DFT results

When C<sub>10</sub>H<sub>24</sub>GaN<sub>3</sub> (P-1, No. 2) is calculated with r²SCAN+rVV10 shifted to the HSE06 gap, the n<sub>∞</sub> is 1.62, the high-frequency relative permittivity is 2.64, the refractive index n (λ = 589 nm) is 1.64, the birefringence in the long-wavelength limit is 0.020, the refractive-index anisotropy at 589 nm is 0.021 and the Abbe value is 55.

When N<sub>8</sub>Sm<sub>3</sub>Tb<sub>5</sub> (R-3m, No. 166) is calculated with r2SCAN, the valence-band separation E<sub>v1</sub> − E<sub>v2</sub> is 0.00 eV.

We ran r2SCAN on Zr2Pd4Cu3 (C2/m) and found that its Zr 4d PDOS per atom integrated over occupied states is 3.0, its centroid of the occupied Zr 4d PDOS (E<sub>F</sub> = 0) is -2.84 eV, its Pd 4d PDOS per atom integrated over occupied states is 9.3, its centroid of the occupied Pd 4d PDOS (E<sub>F</sub> = 0) is -3.47 eV, its Cu 3d PDOS per atom integrated over occupied states is 9.7 and its centroid of the occupied Cu 3d PDOS (E<sub>F</sub> = 0) is -2.91 eV.

We ran r2SCAN on Ag14ZnIn (Amm2) and found that its In 5p PDOS per atom integrated over occupied states is 2.9 and its centroid of the occupied In 5p PDOS (E<sub>F</sub> = 0) is -3.43 eV.

When Lu<sub>7</sub>O<sub>12</sub>Y (I2<sub>1</sub>2<sub>1</sub>2<sub>1</sub>, No. 24) is calculated with r2SCAN, the band gap pressure coefficient is 14.3 meV/GPa, the theoretical dE_g/d ln V is -2.30 eV, the theoretical derivative of the smallest direct gap with respect to ln V is -2.30 eV and the bulk modulus B is 161 GPa.

When AgIr5S8 (F-43m) is calculated with HSE06, the largest absolute integrated magnetization in any Ir atomic sphere is 0.96 μB.

We ran r2SCAN on Al<sub>2</sub>Ge<sub>4</sub>Sr<sub>3</sub> (C2/m, No. 12) and found that its atomic volume is 25.3 Å³/atom.

When F<sub>4</sub>Na<sub>2</sub>Pd (P2<sub>1</sub>/c, No. 14) is calculated with HSE06, the theoretical minimum direct band gap is 3.68 eV and the theoretical band gap in the presence of spin-orbit coupling is 3.61 eV.